First-principles data

amorphous InGaZnO$_4$ (a-InGaZnO$_4$), Zn atom (with a share of the trapped electrons; neighbours O at 2.03, 2.03 and 2.30 Å; nearest metal Ga at 2.55 Å; 5.51 Å from the defect) at interstitial H (charge -1; as a hydroxyl; nearest metals Zn at 2.5 Å, Zn at 2.5 Å, Ga at 2.7 Å, In at 2.9 Å and Ga at 3.0 Å) by HSE06 on r2SCAN geometries (remark: such values missed their lab check; a learned potential made the glass; it may ionize in a larger cell; metals trap two of the electrons, and in HSE06 such forms are almost never as stable as charge +1; the sign means little, as η is near 1) => ⁶⁷Zn NMR quadrupolar coupling parameter C_Q -19.3 MHz, asymmetry η$_Q$ of the quadrupole coupling tensor 0.87
amorphous SiO2 with 4.1 OH per nm², reaction O-H* + SiH3(NSi2H6) → O-SiH2(NSi2H6)* + H2 (first ligand exchange), 1.45 nm² cell by r2SCAN+rVV10 (remark: not checked against measurements; one patch of a glass that a learned potential made) => precursor-state adsorption energy before reaction (negative = bound) -0.69 eV, reaction energy ΔE, separated reactants → separated products -1.36 eV, overall reaction energy at the best site found, separated reactants to separated products -1.56 eV, reaction energy ΔE, separated reactants → adsorbed products (before desorption) -1.41 eV, product desorption energy 0.05 eV
reaction Ru(tmm)(CO)3* → Ru(CH2C(CH)CH2)(CO)3* + H* on Ru(0001) precovered with 7.5 NH per nm², 1.59 nm² cell, tmm: trimethylenemethane by harmonic transition-state theory on optB88-vdW//rev-vdW-DF2 (remark: the same calculation in rev-vdW-DF2 missed its lab check on clean surfaces' barriers; may be too fast, as any rise to the separated fragments isn't counted) => log10 k$_{fwd}$ (s⁻¹) at 200 °C 9.0, log10 k$_{fwd}$ (s⁻¹) at 300 °C 9.7, log10 k$_{fwd}$ (s⁻¹) at 400 °C 10.2, base-10 logarithm of the reaction probability per incident gas molecule at 300 °C, if not blocked by the layer 0.0